DFT results

r²SCAN+rVV10 run on Hf3 Pd1 [Pm-3n] finished: formation energy = -0.27 eV per atom
LDA run on Ti3Mo [Cmcm] (remark: doubtful: it includes the strain energy of another functional's geometry) finished: formation energy = -0.04 eV per atom
PET-MAD-S 1.6 (machine-learned potential) run on In4SnS4 [Pa-3] finished: formation energy = -0.66 eV per atom
LDA run on C5Cl3BrOS [P21/c] (remark: doubtful: it includes the strain energy of another functional's geometry) finished: formation energy = -0.18 eV per atom
HSE06 run on As4 S1 Sc4 Zn1 [R3m] finished: formation energy = -1.04 eV per atom
PET-OMat-S (machine-learned potential) run on Sc4As3P [Pm-3m] finished: formation energy = -1.39 eV per atom
PBEsol run on Ba1 N2 Si1 [I-42d] finished: formation energy = -1.23 eV per atom
HSE06 run on Cl5 Rb2 Sb1 Se1 [I4mm] finished: formation energy = -1.23 eV per atom
N12 run on Co1 Ge1 Sm1 [P4/nmm] (remark: doubtful: it includes the strain energy of another functional's geometry) finished: formation energy = -0.60 eV per atom
SCAN+rVV10 run on Ba3 Bi2 O7 [I4/mmm] (remark: doubtful: it includes the strain energy of another functional's geometry) finished: formation energy = -2.17 eV per atom
PET-OMAD-S (machine-learned potential) run on Nb5Pd [P4/mmm] finished: formation energy = -0.09 eV per atom
MS-PBEl run on F6 Rb3 Sb1 [R3] (remark: doubtful: it includes the strain energy of another functional's geometry) finished: formation energy = -2.52 eV per atom
TPSS run on CsRbO2 [C2], C2 order with 62% unlike pairs (remark: doubtful: it includes the strain energy of another functional's geometry) finished: formation energy = -1.00 eV per atom
BLYP+D3 run on Bi1 Ca1 N1 Sr2 [P4/mmm] finished: formation energy = -1.30 eV per atom
r²SCAN+SOC run on Lu3 Pb7 [Cmmm] finished: formation energy = -0.33 eV per atom
r2SCAN run on Y2ZrP3 [P-3m1] (remark: doubtful) finished: formation energy = -1.77 eV per atom
rev-vdW-DF2 run on ordered NbSe0.75S1.25 [Cm], 50% unlike-species pairs, Cm ordering (remark: doubtful: it includes the strain energy of another functional's geometry) finished: formation energy = -1.05 eV per atom
HSE06 run on Fe1 Rh2 Te4 [P-1] finished: formation energy = -0.53 eV per atom
PBEsol run on Al4 Ge1 Se10 Zr1 [Amm2] finished: formation energy = -0.64 eV per atom
PBEsol run on ordered Sn0.5Ge1.5C5 [R3m] finished: formation energy = 0.78 eV per atom
r2SCAN run on Sc2Rh4Cu2B [I4/mmm] finished: formation energy = -0.74 eV per atom
HSE06 run on Al1 Co1 Ga1 La1 [Cmc21] finished: formation energy = -0.38 eV per atom
r2SCAN run on Co2 Ni1 Pt1 [Pmma] (remark: doubtful: it includes the strain energy of another functional's geometry) finished: formation energy = -0.08 eV per atom
r2SCAN run on SmAlH6 [R-3m] finished: formation energy = -0.32 eV per atom
PET-OMAD-S (machine-learned potential) run on Ag2 Ba1 Se2 Sn1 Te2 [Fmm2] finished: formation energy = -0.57 eV per atom
HSE06 run on In2 O1 Ti6 [Fm-3m] finished: formation energy = -0.77 eV per atom
rMS-RPBEl run on Co4 Nb1 Ru1 [F-43m] finished: formation energy = -0.11 eV per atom
r2SCAN run on CsBe4As2P [C2/m] finished: formation energy = -0.30 eV per atom
PBEsol run on In4AlPAs4 [Imm2] finished: formation energy = -0.24 eV per atom
PET-MAD-S 1.6+D3(BJ) (machine-learned potential) run on Li3 Na1 S2 Se2 Zr1 [Cmm2] finished: formation energy = -1.48 eV per atom
AM05 run on C2 Pb1 Si7 [Imm2] (remark: doubtful: it includes the strain energy of another functional's geometry) finished: formation energy = 0.28 eV per atom
r2SCAN run on Cd2 S1 Se2 Te1 Zn2 [Amm2] finished: formation energy = -0.71 eV per atom